DFT results

formula, system, functional, remark, isotropic hyperfine coupling A_iso of the ⁷³Ge nucleus [MHz], ⁷³Ge anisotropic hf coupling A_aniso (A∥ = A_iso + 2A_aniso) [MHz]
germanium-I, "substitutional gallium adjacent to a germanium vacancy, at the measured lattice, charge -2, spin 1/2, about Cs symmetry, nucleus: Ge with 4 Ge at 2.45 to 2.52 Å, 2.52 Å from the atom with the most spin, mean of 2 alike", DD-PBE0 on HSE06 geometries, "probably depends on the cell's size; sensitive to the k-mesh; rough, as it's sensitive to the k-mesh; the isotropic part lacks core polarization", -16.0, -2.88